Relaxed structures from a DFT study of interstitial O near the interface of SiO2 on GaN(1-100)

They can include metastable forms and reference structures, such as a clean host or a free molecule. Learned potentials proposed many of the starting structures, and made any amorphous part.

A periodic cell (Ga80H4N80O71Si35, charge +1, net moment 1 μB), relaxed in HSE06:
270
Lattice="12.7344 0 0 0 10.3688 0 -0.7418 0.9081 25.2844" pbc="T T T"
N 10.875 4.695 0.43
Ga 10.891 2.72 0.588
N 4.558 4.836 0.631
Ga 10.918 7.929 0.643
Ga 1.381 8.042 0.606
N 10.84 9.882 0.641
N 1.452 10.032 0.599
Ga 1.391 2.792 0.677
N 7.693 4.61 0.701
N 1.381 4.745 0.668
Ga 7.715 8.016 0.684
Ga 4.58 2.879 0.797
Ga 4.536 8.058 0.797
N 4.609 10.012 0.823
Ga 7.716 2.695 0.931
N 7.683 9.984 0.899
Ga 12.508 0.236 1.484
Ga 9.317 5.361 1.538
Ga 12.468 5.421 1.464
N 12.499 2.185 1.569
Ga 6.151 5.426 1.648
Ga 2.954 5.48 1.588
N 9.32 7.309 1.609
N 12.535 7.373 1.583
Ga 9.333 0.21 1.708
Ga 2.975 0.283 1.682
N 2.968 2.233 1.679
N 9.388 2.153 1.717
N 2.908 7.421 1.672
N 6.14 7.369 1.685
Ga 6.134 0.267 1.827
N 6.099 2.206 1.829
N 12.492 4.786 3.347
Ga 12.498 2.824 3.403
N 2.958 4.813 3.433
N 9.325 4.774 3.414
Ga 9.321 7.973 3.437
Ga 12.515 8.008 3.408
N 12.516 9.973 3.369
Ga 9.355 2.822 3.507
Ga 2.956 2.857 3.493
N 6.133 4.805 3.494
Ga 2.929 8.029 3.491
Ga 6.135 8.003 3.515
N 9.334 9.93 3.516
N 2.955 9.986 3.495
Ga 6.135 2.855 3.598
N 6.133 9.952 3.606
Ga 1.339 5.432 4.325
Ga 10.925 5.418 4.323
N 10.927 7.368 4.349
Ga 7.756 0.232 4.44
Ga 10.948 0.227 4.359
Ga 1.342 0.254 4.354
Ga 4.527 0.253 4.448
N 1.345 2.21 4.374
N 7.761 2.191 4.444
N 10.947 2.182 4.399
Ga 4.53 5.448 4.396
Ga 7.748 5.425 4.381
N 1.343 7.383 4.399
N 4.519 7.394 4.434
N 7.738 7.37 4.412
N 4.524 2.209 4.457
Ga 1.357 2.842 6.204
Ga 10.926 2.831 6.216
N 1.355 4.798 6.189
N 4.541 4.81 6.246
N 7.738 4.793 6.23
N 10.913 4.785 6.183
Ga 1.353 8.028 6.22
Ga 7.725 8.018 6.24
Ga 10.904 8.013 6.169
N 1.363 9.982 6.206
N 10.938 9.968 6.21
Ga 7.754 2.839 6.259
Ga 4.544 2.855 6.265
Ga 4.524 8.029 6.268
N 4.535 9.978 6.272
N 7.746 9.97 6.271
N 2.943 2.21 7.149
N 12.51 2.198 7.141
Ga 2.935 5.447 7.133
Ga 9.336 5.427 7.133
Ga 12.494 5.421 7.107
N 9.331 7.38 7.13
N 12.486 7.372 7.101
Ga 2.941 10.623 7.148
Ga 9.354 10.612 7.139
Ga 12.519 10.617 7.127
N 6.152 2.212 7.166
N 9.347 2.197 7.174
Ga 6.148 5.442 7.15
N 2.918 7.401 7.225
N 6.122 7.394 7.183
Ga 6.142 10.622 7.15
Ga 12.417 8.029 8.89
Ga -0.229 2.827 8.96
Ga 9.34 2.838 9.004
Ga 2.971 2.856 8.961
Ga 6.169 2.868 8.985
N -0.244 4.783 8.964
N 2.948 4.825 8.984
N 6.156 4.823 9.004
N 9.335 4.785 8.981
Ga 6.128 8.042 9.016
Ga 9.318 8.024 8.952
N -0.193 9.97 8.972
N 2.971 9.992 8.993
N 6.148 9.99 8.98
N 9.358 9.982 8.983
Ga 2.956 8.06 9.063
N 1.375 2.206 9.857
N 4.572 2.228 9.882
N 10.937 2.19 9.932
Ga 1.333 5.388 9.884
Ga 7.767 5.427 9.93
Ga 10.909 5.407 9.918
Ga 4.553 5.481 9.889
N 1.219 7.4 9.937
N 7.743 7.38 9.876
N 10.89 7.355 9.87
Ga 1.401 10.602 9.92
Ga 4.571 10.633 9.907
Ga 7.743 10.649 9.857
Ga 10.96 10.604 9.886
N 7.743 2.237 9.951
N 4.518 7.433 10.028
N 0.686 7.635 11.193
Ga 1.428 2.874 11.639
Ga 4.616 2.929 11.668
N 1.375 4.86 11.73
N 4.578 4.884 11.707
Ga 11.117 7.962 11.682
Ga 7.844 8.061 11.66
N 11.04 9.927 11.731
N 4.611 10.022 11.733
N 7.771 10.005 11.652
Ga 10.957 2.844 11.756
Ga 7.754 2.88 11.807
N 7.822 4.825 11.8
N 10.909 4.783 11.78
N 1.541 10.128 11.783
Ga 4.645 8.093 11.886
N 3.023 2.344 12.546
Ga 9.38 10.602 12.533
N -0.125 2.151 12.614
N 9.373 2.159 12.621
N 6.306 7.388 12.643
Ga -0.124 10.572 12.607
N 6.14 2.2 12.735
Ga 6.192 5.438 12.66
Ga 2.993 5.482 12.68
N 9.431 7.491 12.665
Ga 1.63 8.402 12.676
Ga 6.218 10.602 12.672
Ga 3.114 10.781 12.73
Ga -0.223 5.184 12.776
Ga 9.38 5.502 12.825
O 12.112 6.928 13.276
N 3.209 7.43 13.275
H 9.397 2.396 13.613
O 0.26 9.109 13.947
Si 2.946 2.957 14.194
O 2.838 4.535 14.189
O 6.026 4.478 14.186
O 6.128 9.592 14.191
O 9.173 9.885 14.152
H 2.993 10.275 14.173
Si 0.101 2.665 14.277
Si 5.818 2.909 14.342
O -0.224 4.222 14.313
Si 6.448 8.033 14.287
Si 9.279 8.297 14.258
O 9.424 5.179 14.62
Si 12.143 7.847 14.637
O 1.598 2.291 14.791
O 4.327 2.457 14.838
O 7.913 7.702 14.899
O 5.35 7.119 15.04
Si 3.775 7.488 15.022
O 11.835 1.678 15.072
O 10.63 8.06 15.103
O 6.735 2.235 15.446
O 3.773 8.94 15.761
O 0.129 7.186 15.884
O 2.972 6.455 15.953
Si 9.379 4.678 16.148
O 10.271 3.333 16.245
Si 11.325 2.18 16.532
O 7.919 4.187 16.624
Si 7.275 2.74 16.884
O 8.198 1.482 17.219
O 10.725 0.921 17.325
O -0.148 2.795 17.311
O 9.854 5.713 17.296
Si 3.956 9.191 17.368
Si 0.162 7.513 17.492
O 0.504 9.092 17.539
Si 2.883 6.416 17.585
O 2.844 10.319 17.695
O 1.336 6.547 18.036
O 6.256 2.953 18.1
O 3.683 7.741 18.053
O 5.347 9.648 18.058
Si 9.365 1.048 18.2
O 3.527 5.098 18.244
O 11.557 7.275 18.327
Si 1.468 9.987 18.477
Si 10.185 6.487 18.674
Si 0.413 2.518 18.802
O 9.026 10.019 18.846
O 0.756 0.957 18.957
O 1.692 3.428 18.976
O 8.975 7.479 19.078
O 9.551 2.255 19.259
Si 3.117 3.993 19.372
O 4.157 2.776 19.477
Si 5.746 2.536 19.57
O 1.848 9.053 19.71
Si 5.675 9.829 19.663
Si 8.584 8.846 19.842
O 6.081 1.002 19.901
O 12.05 2.927 19.895
O 10.447 5.578 20
O 6.974 8.934 20.078
Si 10.645 2.374 20.45
O 4.344 9.525 20.557
O 6.419 3.395 20.767
O 3.044 4.65 20.836
O 3.285 7.208 20.903
Si 2.93 8.764 20.858
O 10.878 0.872 20.953
O 8.153 5.321 21.175
O 5.43 5.764 21.22
O 9.464 9.019 21.205
Si 9.746 5.04 21.364
O 10.061 3.454 21.492
Si 3.834 5.856 21.533
Si 6.676 4.776 21.557
O 12.077 8.966 21.783
Si 10.722 9.873 21.796
O 2.079 9.134 22.167
O 10.326 5.709 22.75
Si 0.594 9.275 22.8
O 3.455 5.789 23.114
O 0.311 10.86 23.118
O 6.689 4.684 23.178
O 10.512 10.401 23.303
O 2.619 0.897 23.846
O 8.202 11.034 23.826
O 5.417 11.073 23.886
O 8.257 6.612 23.965
Si 9.86 6.449 24.12
O 5.61 6.817 24.13
O 0.552 8.418 24.162
Si 9.736 1.021 24.278
Si 1.086 1.285 24.259
Si 6.883 5.861 24.257
O 10.086 2.582 24.366
O 0.771 2.845 24.364
Si 4.021 6.619 24.367
O 10.44 7.902 24.375
Si 6.85 1.166 24.539
Si 4.021 1.304 24.498
O 4.069 2.896 24.544
O 3.462 8.095 24.523
H 7 8.735 24.454
O 6.947 2.736 24.656
H 0.671 5.992 24.989

A periodic cell (Ga80H4N80O71Si35), relaxed in HSE06:
270
Lattice="12.7344 0 0 0 10.3688 0 -0.7418 0.9081 25.2844" pbc="T T T"
N 10.882 4.678 0.416
Ga 10.907 2.706 0.588
N 4.558 4.834 0.584
Ga 10.929 7.907 0.634
Ga 1.391 8.021 0.637
N 10.859 9.864 0.632
N 1.477 10.008 0.605
Ga 1.405 2.772 0.666
N 7.696 4.596 0.685
N 1.389 4.726 0.658
Ga 7.744 8.008 0.678
Ga 4.593 2.875 0.779
Ga 4.552 8.056 0.812
N 4.627 10.008 0.819
Ga 7.737 2.684 0.924
N 7.704 9.981 0.887
Ga 12.525 0.217 1.485
Ga 9.326 5.346 1.531
Ga 12.477 5.401 1.461
N 12.517 2.167 1.561
Ga 6.158 5.418 1.623
Ga 2.965 5.462 1.576
N 9.341 7.294 1.617
N 12.537 7.353 1.588
Ga 9.355 0.194 1.706
Ga 2.995 0.273 1.686
N 9.406 2.138 1.712
N 2.986 2.223 1.667
N 2.926 7.403 1.678
N 6.165 7.362 1.671
Ga 6.155 0.259 1.82
N 6.114 2.197 1.809
N 12.51 4.767 3.338
Ga 12.519 2.804 3.4
N 2.98 4.796 3.418
N 9.352 4.758 3.402
Ga 12.531 7.989 3.418
N 12.537 9.954 3.363
Ga 2.976 2.841 3.486
Ga 9.379 2.806 3.505
N 6.158 4.791 3.467
Ga 2.951 8.01 3.5
Ga 6.172 7.987 3.507
Ga 9.357 7.954 3.451
N 9.361 9.913 3.508
N 2.978 9.968 3.49
Ga 6.158 2.841 3.583
N 6.16 9.937 3.591
Ga 1.36 5.412 4.322
Ga 10.95 5.402 4.33
Ga 1.363 0.233 4.356
Ga 4.554 0.235 4.441
Ga 7.78 0.213 4.434
Ga 10.971 0.207 4.364
N 1.367 2.189 4.361
N 4.549 2.189 4.436
N 7.781 2.174 4.427
N 10.969 2.164 4.393
Ga 4.559 5.429 4.38
Ga 7.773 5.407 4.37
N 1.361 7.364 4.399
N 4.556 7.374 4.408
N 7.772 7.352 4.408
N 10.96 7.351 4.379
Ga 1.378 2.82 6.198
Ga 10.954 2.814 6.218
N 1.379 4.777 6.173
N 4.582 4.781 6.215
N 7.776 4.771 6.211
N 10.95 4.77 6.182
Ga 1.383 8.002 6.232
Ga 4.573 8.004 6.246
Ga 7.776 7.995 6.244
Ga 10.966 7.993 6.219
N 10.964 9.947 6.205
N 1.383 9.958 6.196
Ga 4.572 2.828 6.251
Ga 7.78 2.817 6.25
N 7.773 9.947 6.255
N 4.566 9.954 6.256
N -0.2 2.177 7.133
N 2.968 2.181 7.12
N 6.179 2.182 7.147
Ga -0.203 5.411 7.125
Ga 2.974 5.417 7.107
Ga 6.184 5.413 7.135
Ga 9.37 5.406 7.134
N 9.38 7.358 7.148
Ga -0.192 10.59 7.135
Ga 2.966 10.596 7.138
Ga 6.169 10.592 7.145
Ga 9.375 10.59 7.135
N 9.369 2.178 7.161
N -0.188 7.363 7.183
N 2.977 7.369 7.162
N 6.171 7.364 7.158
Ga 2.987 2.821 8.94
N 2.991 4.777 8.934
Ga -0.204 2.823 8.957
Ga 6.189 2.826 8.976
Ga 9.36 2.821 8.999
N -0.202 4.781 8.97
N 6.199 4.779 8.976
N 9.371 4.771 8.976
Ga -0.164 8 9.033
Ga 2.998 8.01 9.007
Ga 6.178 8 8.998
Ga 9.394 8.001 8.981
N -0.188 9.949 8.967
N 2.98 9.956 8.965
N 6.168 9.951 8.966
N 9.365 9.956 8.963
N 1.394 2.159 9.825
N 4.588 2.172 9.847
N 7.762 2.196 9.937
N 10.953 2.185 9.91
Ga 1.409 5.435 9.859
Ga 4.586 5.423 9.855
Ga 7.794 5.392 9.928
Ga 10.943 5.404 9.929
N 7.797 7.346 9.872
Ga 1.4 10.569 9.901
Ga 4.573 10.58 9.886
Ga 7.757 10.606 9.861
Ga 10.956 10.595 9.872
N 1.445 7.383 9.999
N 4.579 7.375 9.954
N 10.976 7.359 9.957
Ga 1.418 2.837 11.603
Ga 4.581 2.83 11.649
Ga 10.954 2.827 11.746
N 1.429 4.787 11.654
N 4.593 4.787 11.659
Ga 7.813 8.015 11.665
N 1.405 9.934 11.735
N 4.553 9.944 11.702
N 7.741 9.959 11.658
N 10.947 9.954 11.682
Ga 7.738 2.822 11.8
N 7.82 4.766 11.79
N 10.908 4.771 11.776
Ga 4.613 8.009 11.819
Ga 10.973 8.017 11.789
Ga 1.51 8.011 11.897
N 2.981 2.205 12.505
N -0.14 2.148 12.577
N 9.36 2.132 12.623
Ga -0.162 5.3 12.629
Ga 3.014 5.405 12.632
Ga 6.173 5.355 12.641
N 6.276 7.31 12.603
Ga 6.154 10.526 12.648
Ga -0.202 10.553 12.628
Ga 9.34 10.57 12.579
N 6.116 2.121 12.707
N -0.119 7.254 12.664
N 9.369 7.418 12.712
Ga 2.988 10.599 12.699
Ga 9.37 5.431 12.825
N 3.127 7.375 13.049
H 9.396 2.403 13.606
Si 2.923 2.854 14.142
O 2.934 4.439 14.131
O 0.142 7.298 14.096
Si 0.066 2.778 14.205
O -0.135 4.358 14.176
O 6.025 4.38 14.167
Si 6.347 7.942 14.25
O 6.061 9.509 14.162
O 9.115 9.781 14.175
O 12.244 9.808 14.25
H 2.892 10.231 14.176
Si 5.784 2.812 14.315
Si 9.201 8.194 14.315
O 9.416 5.068 14.617
O 1.528 2.304 14.753
O 4.296 2.335 14.801
O 5.164 7.048 14.909
Si 3.6 7.509 14.862
O 7.797 7.603 14.907
O 11.655 2.022 15.042
Si 12.054 8.426 14.995
O 10.535 7.862 15.15
O 6.694 2.12 15.422
O 3.733 8.901 15.73
O 2.69 6.517 15.754
Si 9.3 4.732 16.183
O -0.014 8.38 16.434
O 7.861 4.11 16.548
Si 11.375 2.387 16.581
O 10.333 3.575 16.611
Si 7.267 2.652 16.831
O 8.258 1.434 17.143
O 0.017 2.881 17.253
O 9.551 5.889 17.283
O 10.825 1.095 17.376
Si 2.556 6.388 17.375
Si 3.688 9.135 17.351
O 2.457 10.187 17.492
O 1.002 6.437 17.824
Si 0.008 7.716 17.903
O 3.245 5.071 17.998
O 3.303 7.689 17.973
O 6.268 2.863 18.061
Si 9.406 1.002 18.151
O 4.961 9.587 18.277
O 11.321 7.305 18.466
O 9.203 9.872 18.639
Si 9.979 6.471 18.721
Si 0.336 2.636 18.815
Si 1.523 10.142 18.814
O 0.557 8.865 18.871
O 0.678 1.093 19.025
O 4.038 2.853 19.247
O 8.788 7.415 19.247
O 1.524 3.572 19.258
Si 3.019 4.089 19.273
O 9.356 2.055 19.379
Si 5.607 2.586 19.495
O 11.8 3.022 19.706
Si 8.604 8.911 19.786
Si 5.592 9.861 19.786
O 5.845 1.072 19.937
O 10.303 5.467 19.962
O 7.027 9.149 19.967
O 2.562 9.971 20.006
Si 10.549 2.338 20.436
O 6.2 3.515 20.687
O 3.189 4.793 20.701
O 3.228 7.346 20.755
O 11.025 0.902 20.968
Si 3.128 8.926 21.072
O 9.472 9.144 21.145
O 4.693 9.386 21.067
O 8.093 5.262 21.232
O 5.474 5.984 21.189
Si 9.681 4.976 21.375
Si 3.863 6.039 21.424
O 9.984 3.389 21.518
Si 6.573 4.834 21.535
O 12.067 8.925 21.808
Si 10.761 9.901 21.779
O 2.048 8.984 22.255
O 10.321 5.673 22.725
Si 0.567 9.2 22.85
O 3.469 5.932 23.007
O 0.33 10.794 23.146
O 6.518 4.689 23.157
O 10.529 10.406 23.29
O 2.644 0.869 23.831
O 8.222 11.031 23.815
O 8.245 6.52 23.914
O 5.439 11.075 23.887
Si 9.849 6.413 24.099
Si 6.847 5.838 24.241
O 5.619 6.861 24.157
O 0.49 8.352 24.213
Si 9.755 1.014 24.274
Si 1.109 1.248 24.263
Si 4.023 6.656 24.332
O 10.107 2.573 24.364
O 0.791 2.808 24.357
O 10.387 7.883 24.354
Si 6.875 1.169 24.53
Si 4.039 1.293 24.493
O 4.071 2.886 24.528
O 3.464 8.129 24.526
H 7.087 8.719 24.451
O 6.985 2.742 24.637
H 0.674 5.985 24.982

A periodic cell (Ga80H4N80O71Si35, charge -1, net moment 1 μB), relaxed in HSE06:
270
Lattice="12.7344 0 0 0 10.3688 0 -0.7418 0.9081 25.2844" pbc="T T T"
N 10.878 4.679 0.422
Ga 10.909 2.707 0.588
N 4.557 4.847 0.581
Ga 10.93 7.91 0.633
Ga 1.391 8.031 0.638
N 10.859 9.867 0.63
N 1.477 10.019 0.602
Ga 1.405 2.781 0.667
N 7.691 4.607 0.684
N 1.388 4.736 0.658
Ga 7.745 8.017 0.672
Ga 4.593 2.888 0.781
Ga 4.551 8.067 0.806
N 4.626 10.021 0.812
Ga 7.737 2.696 0.928
N 7.704 9.992 0.88
Ga 12.525 0.225 1.487
Ga 9.324 5.354 1.537
Ga 12.478 5.409 1.469
N 12.518 2.176 1.562
Ga 6.155 5.431 1.626
Ga 2.964 5.473 1.58
N 9.339 7.302 1.609
N 12.538 7.361 1.585
Ga 9.355 0.203 1.705
Ga 2.995 0.286 1.686
N 9.407 2.147 1.712
N 2.986 2.236 1.666
N 2.928 7.415 1.673
N 6.164 7.374 1.659
Ga 6.155 0.272 1.816
N 6.114 2.21 1.808
N 12.514 4.779 3.341
Ga 12.523 2.817 3.406
N 2.981 4.809 3.418
N 9.355 4.77 3.403
Ga 9.36 7.965 3.448
Ga 12.535 8 3.417
N 12.54 9.966 3.359
Ga 9.384 2.818 3.509
Ga 2.977 2.855 3.491
N 6.158 4.804 3.466
Ga 2.954 8.023 3.498
Ga 6.173 8.001 3.497
N 9.365 9.925 3.503
N 2.981 9.982 3.485
Ga 6.16 2.856 3.586
N 6.163 9.951 3.582
Ga 1.362 5.426 4.334
Ga 10.955 5.415 4.34
Ga 1.366 0.247 4.359
Ga 7.783 0.23 4.431
Ga 10.976 0.22 4.366
Ga 4.559 0.251 4.439
N 1.37 2.204 4.364
N 4.551 2.205 4.436
N 7.785 2.189 4.425
N 10.974 2.178 4.395
Ga 4.559 5.443 4.388
Ga 7.776 5.42 4.375
N 1.365 7.378 4.39
N 4.561 7.388 4.394
N 7.77 7.365 4.389
N 10.962 7.364 4.368
Ga 1.382 2.837 6.21
Ga 10.964 2.831 6.228
N 1.383 4.792 6.18
N 4.581 4.797 6.218
N 7.783 4.787 6.211
N 10.96 4.786 6.187
Ga 1.391 8.016 6.231
Ga 4.579 8.02 6.236
Ga 7.773 8.011 6.227
Ga 10.972 8.006 6.215
N 1.391 9.974 6.19
N 4.575 9.971 6.245
N 7.779 9.964 6.244
N 10.972 9.963 6.2
Ga 4.576 2.845 6.258
Ga 7.789 2.835 6.256
N -0.192 2.194 7.142
N 2.975 2.2 7.124
N 6.186 2.199 7.143
Ga 2.973 5.431 7.131
Ga 6.188 5.429 7.138
Ga 9.381 5.421 7.149
N 2.991 7.383 7.139
N 6.174 7.381 7.142
N 9.371 7.372 7.106
Ga -0.184 10.604 7.142
Ga 2.976 10.615 7.135
Ga 6.177 10.61 7.144
Ga 9.382 10.612 7.132
N 9.379 2.199 7.162
Ga -0.196 5.428 7.153
N -0.181 7.379 7.163
Ga 9.379 8.021 8.934
N 3.001 9.975 8.948
N 9.373 9.98 8.949
Ga -0.192 2.846 8.98
Ga 2.991 2.842 8.957
Ga 6.201 2.844 8.978
Ga 9.382 2.844 9.014
N -0.191 4.799 8.992
N 2.985 4.793 8.958
N 6.203 4.796 8.97
N 9.39 4.788 8.986
Ga -0.153 8.004 9.032
Ga 3.014 8.026 8.989
Ga 6.18 8.017 8.991
N -0.175 9.963 8.963
N 6.182 9.969 8.958
N 1.406 2.181 9.842
N 4.602 2.189 9.845
N 7.795 7.366 9.847
N 10.934 7.37 9.847
N 7.776 2.213 9.931
N 10.968 2.213 9.931
Ga 4.588 5.44 9.863
Ga 7.805 5.41 9.921
Ga 1.397 5.453 9.939
N 1.483 7.395 9.943
N 4.591 7.391 9.945
Ga 1.419 10.587 9.895
Ga 4.586 10.597 9.881
Ga 7.773 10.625 9.859
Ga 10.97 10.626 9.869
Ga 10.968 5.421 9.992
Ga 1.415 2.853 11.641
Ga 4.599 2.85 11.649
Ga 7.825 8.032 11.646
N 1.408 4.797 11.743
N 4.605 4.805 11.665
Ga 10.939 8.04 11.677
N 1.462 9.938 11.7
N 4.581 9.957 11.69
N 7.761 9.978 11.655
N 10.944 9.972 11.659
Ga 7.767 2.842 11.795
Ga 11.006 2.85 11.802
N 7.824 4.782 11.772
N 10.951 4.784 11.842
Ga 4.622 8.021 11.818
Ga 1.508 8.024 11.887
N -0.169 7.24 12.151
N 3.01 2.213 12.506
N -0.108 2.041 12.586
N 9.377 2.147 12.637
Ga 6.19 5.378 12.635
N 6.294 7.333 12.591
Ga -0.172 10.44 12.623
Ga 6.173 10.546 12.636
Ga 9.364 10.585 12.581
N 6.144 2.141 12.7
Ga 3.015 5.403 12.655
N 9.375 7.428 12.66
Ga 3.008 10.606 12.685
Ga 9.388 5.442 12.804
Ga -0.135 5.442 12.911
N 3.155 7.378 13.057
H 9.385 2.42 13.62
Si 2.966 2.843 14.148
O -0.243 9.412 14.104
Si 0.1 2.616 14.224
O -0.268 4.146 14.227
O 2.96 4.427 14.156
O 6.04 4.405 14.163
Si 6.393 7.97 14.236
O 6.1 9.538 14.157
O 9.231 9.771 14.175
H 2.947 10.231 14.161
Si 5.823 2.835 14.305
O 0.182 6.754 14.331
Si 9.276 8.177 14.282
O 9.267 5.118 14.604
O 1.597 2.254 14.772
O 4.348 2.334 14.804
O 5.218 7.074 14.908
Si 3.644 7.502 14.856
O 7.846 7.644 14.883
Si 12.194 8.063 14.919
O 11.82 1.709 15.095
O 10.585 7.736 15.082
O 6.763 2.176 15.411
O 3.758 8.895 15.728
O 2.785 6.49 15.774
Si 9.284 4.668 16.136
O 10.191 3.341 16.248
O -0.039 8.322 16.433
Si 11.319 2.262 16.514
O 7.852 4.145 16.678
Si 7.236 2.676 16.867
O 8.151 1.416 17.249
O -0.19 2.952 17.301
O 9.755 5.702 17.296
Si 3.717 9.122 17.343
O 10.75 1.027 17.377
Si 2.617 6.369 17.386
O 2.495 10.178 17.491
O 1.065 6.409 17.837
Si 0.045 7.675 17.888
O 6.161 2.878 18.041
O 3.312 5.056 18.029
O 3.349 7.681 17.986
Si 9.357 0.993 18.186
O 4.991 9.582 18.27
O 11.389 7.244 18.529
Si 10.048 6.399 18.715
O 9.168 9.877 18.715
Si 0.287 2.63 18.803
Si 1.524 10.135 18.781
O 0.647 1.078 18.917
O 0.593 8.837 18.853
O 1.522 3.545 19.156
O 8.827 7.365 19.157
Si 3.007 4.07 19.283
O 9.385 2.103 19.366
O 4.015 2.821 19.358
Si 5.598 2.561 19.509
O 11.859 2.979 19.848
Si 8.602 8.827 19.786
Si 5.617 9.835 19.777
O 5.911 1.045 19.917
O 10.31 5.427 19.997
O 7.018 9.051 19.984
O 2.53 10.007 20.015
Si 10.543 2.317 20.474
O 6.222 3.482 20.697
O 3.1 4.804 20.709
O 3.225 7.362 20.758
O 10.94 0.845 20.968
O 4.681 9.406 21.049
Si 3.115 8.946 21.058
O 8.081 5.261 21.241
O 5.435 5.936 21.168
O 9.467 9.024 21.162
Si 9.665 4.948 21.398
Si 3.826 6.033 21.416
Si 6.559 4.817 21.533
O 9.949 3.358 21.555
O 12.065 8.911 21.817
Si 10.727 9.841 21.787
O 2.046 8.997 22.254
O 10.311 5.648 22.745
Si 0.565 9.208 22.849
O 3.455 5.94 23.008
O 0.32 10.803 23.146
O 6.504 4.693 23.158
O 10.508 10.371 23.295
O 2.64 0.884 23.824
O 8.219 11.047 23.807
O 8.24 6.522 23.912
O 5.438 11.095 23.881
Si 9.843 6.407 24.108
O 5.615 6.868 24.145
Si 6.84 5.843 24.239
O 0.494 8.362 24.214
Si 9.756 1.008 24.272
Si 1.105 1.256 24.26
Si 4.019 6.667 24.327
O 10.121 2.565 24.365
O 0.787 2.817 24.356
O 10.387 7.876 24.355
H 7.088 8.731 24.443
Si 6.874 1.184 24.528
Si 4.035 1.308 24.49
O 4.068 2.9 24.526
O 3.465 8.141 24.518
O 6.99 2.757 24.638
H 0.672 5.996 24.984
